* trigonal Li$_2$Ag$_4$Se$_3$ [P$\bar{3}$m1]: DFT (LDA) ΔE$_f$ -0.2 eV per atom
* monoclinic NbMo$_3$N$_4$ [C2/m]: PET-MAD-S 1.6 (machine-learned potential) ΔE$_f$ -0.7 eV per atom
* 6H-ZnS, initialized in form 2 of P63mc: DFT-r2SCAN (remark: doubtful: it includes the strain energy of another functional's geometry) ΔE$_f$ -1.0 eV per atom [lab value: ZnS (zinc blende, F-43m): formation enthalpy = -203 kJ/mol (298 K)]
* PtZnSeTe [P4/mmm]: DFT (LDA) (remark: doubtful: it includes the strain energy of another functional's geometry) ΔE$_f$ -0.2 eV per atom
* trigonal Ir$_2$NiSi$_6$ [P$\bar{3}$m1]: DFT-PBE ΔE$_f$ -0.4 eV per atom
* cubic RbHgCl$_3$ [Pm$\bar{3}$m]: DFT-PBE ΔE$_f$ -1.1 eV per atom
* InAlP2 [P3m1]: MACE-MPA-0 (machine-learned potential) ΔE$_f$ -0.4 eV per atom
* monoclinic LaYCu$_2$O$_4$ [C2/m]: SevenNet-0 (machine-learned potential) ΔE$_f$ -2.4 eV per atom
* triclinic Sb$_2$Ga$_3$AlP$_6$ [P1]: PBE+D3 (remark: doubtful: it includes the strain energy of another functional's geometry) ΔE$_f$ -0.2 eV per atom
* tantalum niobium molybdenum phosphide (Ta2NbMoP4) [Pm, No. 6]: DFT-r2SCAN (remark: doubtful: it includes the strain energy of another functional's geometry) ΔE$_f$ -0.8 eV per atom
* orthorhombic Ni$_2$SbAsO$_6$ [Cmcm]: PBE+U ΔE$_f$ -1.5 eV per atom
* NiAs-type ScTe, initial structure: NiAs type: DFT-PBEsol ΔE$_f$ -1.2 eV per atom
* EuH2 [P42/mnm]: MACE-MPA-0 (machine-learned potential) ΔE$_f$ -0.5 eV per atom
* Mg2AsI [R3m]: r2SCAN+D3(BJ) ΔE$_f$ -0.8 eV per atom
* Ga4AsSb2P [Pm]: DFT-PBE ΔE$_f$ -0.2 eV per atom
* tetragonal La$_2$Ag$_4$CaCd [P4/mmm]: DFT-PBE ΔE$_f$ -0.3 eV per atom